Calculated properties

Calculations on NiCuF₈ (Imm2, no. 44) with HSE06 yield a calculated minimum vertical gap between the valence and conduction bands of 1.29 eV. With r2SCAN, we obtain for NdZn11 (I41/amd) (remark: 4f moments left out) a net spin moment of 0.00 μ_B/atom. Calculations on AlScZn₂S₅ (R3m, no. 160) with optB86b-vdW yield a cell volume per atom of 20.1 Å^3/atom. Calculations on Rh2O3(II)-type Fe2O3 (Pbcn) with r2SCAN+U yield a formation energy of -1.65 eV per atom. Measurements on Fe2O3 (hematite, R-3c) find a formation enthalpy of -1.704 eV/atom (298 K). With r2SCAN, we obtain for 2H-YCuO2 (P63/mmc) a shear modulus G of 36 GPa and a Young's modulus of elasticity of 100 GPa. With r2SCAN, we obtain for Mo₃C₂H (P6₃/mmc, no. 194) a K_0 of 325 GPa. With r2SCAN+U, we obtain for Mo₂VO₅ (P1̄, no. 2) a K_0 of 183 GPa. With r2SCAN+rVV10, we obtain for MoAl₂GaTe₆ (Pnma, no. 62) a density ρ of 5.76 g/cm3, a formation energy with respect to competing phases of 45 meV/atom and a cohesive energy per atom of 3.55 eV per atom. With r2SCAN+U, we obtain for CrTi2O6 (P42/mnm) a largest local moment of 1.75 μB, a magnetization of 0.26 T and a lowest energy among non-FM spin configurations, referenced to FM of 5 meV per magnetic atom. Calculations on Mo₄TaC (P4mm, no. 99) with r2SCAN yield a net spin moment of 0.00 μ_B/atom. Calculations on Ga₂Ni₃Sb₄ (P2₁/c, no. 14) with r2SCAN+rVV10 yield a formation energy of -0.16 eV per atom. With r2SCAN+rVV10, we obtain for Sn₂ZrO₄ (P4/nmm, no. 129) a formation energy of -2.40 eV per atom.